Calculated properties

Compound  Space group  Method  Result
Al3P2As  No. 119  DFT (PBEsol)  heat of formation -0.52 eV/atom
BaSrCa2O2S2  No. 156  r2SCAN meta-GGA  frequency of the lowest Γ-point optical mode (negative values denote imaginary frequencies) 53.89 1/cm
YCuSe2  No. 166  SCAN  calculated band gap E_g 1.90 eV
GaSBr  No. 12  PET-OMat-S+D3(BJ) (machine-learned potential)  heat of formation -0.91 eV/atom